formula, system, theory, remark, "common logarithm of the net per-site reaction rate in s⁻¹ at 150 °C, competition from other reactions ignored", "common logarithm of the net per-site reaction rate in s⁻¹ at 250 °C, competition from other reactions ignored", "common logarithm of the net per-site reaction rate in s⁻¹ at 350 °C, competition from other reactions ignored", "common logarithm of the net per-site reaction rate in s⁻¹ at 450 °C, competition from other reactions ignored"
m-HfO₂(1̄11) with surface chlorine in both bridging (6.9 nm⁻²) and terminal (2.3 nm⁻²) positions, "reaction Cl* + RuO4 → RuO4Cl* (bound by one of its O in the place of that Cl), surface cell area 1.31 nm², p = 10 Pa", transition-state theory on r2SCAN+rVV10, "this method missed its lab check on sticking probabilities; includes the strain of a crowded layer; the product can fall back, so it assumes a further step that takes 1 s", -20.1, -18.6, -17.6, -16.8